Calculations on cubic indium germanate with HSE yield a calculated E$_g$ of 3.09 eV. In experiments on In2Ge2O7 (C2/m), the band gap is 4.43 eV.
Calculations on Cu$_2$ZnIn$_2$S$_5$ [C222$_1$] with the study of doping limits (r²SCAN+rVV10, against HSE06's band edges) yield a p-type doping limit above the VBM of 0.19 eV, an n-type doping limit below the conduction band minimum of 0.23 eV and a doping limit (lesser of n-type and p-type) of 0.19 eV.